DFT results

TiNi3 [I4/mmm]
functional: PBEsol
average DOS within approximately ±0.2 eV of the Fermi level: 0.791 states/eV per atom
average Fermi velocity: 2.171 10⁵ m/s

In3AgSb3 [I4mm, #107], at 1.5 GPa
functional: PBEsol
(V − V0)/V0: -2.490 %

ScGe2InTe5 [P3m1]
functional: LDA
remark: doubtful: it includes the strain energy of another functional's geometry
enthalpy of formation: -0.41 eV/atom

A15 Mo3Ge [Pm-3n], at 3 GPa
functional: LDA
average DOS within approximately ±0.2 eV of the Fermi level: 0.508 states/eV per atom

CoRh7 [Fm-3m, #225]
functional: PBEsol
remark: not the ground state
B0: 279 GPa

PtAgCu2 [P2/m]
functional: PBEsol
atomic volume: 13.8 Å³ per atom

COTe [R3m], +2% uniaxial strain along [11-20]
functional: PET-OMat-S+D3(BJ) (machine-learned potential)
min. optical phonon freq. at Γ (imag. as negative): 86.34 1/cm

In4NP2As [Pmm2, #25]
functional: LDA
enthalpy of formation: -0.16 eV/atom